Calculated properties

Compound & Case & Method & Remark & Initial-state In 1s binding-energy shift (relative to its element's mean in the defect-free film) [eV] & Initial-state In 1s binding-energy shift (relative to the same atom without the defect) [eV] \\
\hline
amorphous InGaZnO$_4$ & In atom (bonded to 6 O; to 5 O without the defect; 3.78 Å from the defect) at interstitial H (charge -1; as a hydroxyl; nearest metals In at 2.6 Å, Zn at 2.6 Å, Ga at 2.7 Å, Ga at 2.8 Å and In at 3.0 Å) & r2SCAN meta-GGA & not checked against measurements; a learned potential made the glass; metals trap two of the electrons, and in HSE06 such forms are almost never as stable as charge +1; includes a lasting rearrangement of the glass; without the cell's charged background, about 0.2 eV higher per unit of positive charge; with the core hole its sign may differ & -0.04 & -0.12 \\